DFT results

polar orthorhombic (Pca21) ZrO2 with Y on 12.5% of the cation sites and compensating vacancies on 3.12% of the O sites, (001) film, εxx = εyy = -2%, single SQS cell (Zr28Y4O62) by r2SCAN+rVV10 (remark: a more distorted form of the stress-free polar phase is lower) => average dynamical charge of Y, Born (transverse) 4.01 e, average dynamical charge of Zr, Born (transverse) 5.30 e, average dynamical charge of O, Born (transverse) -2.65 e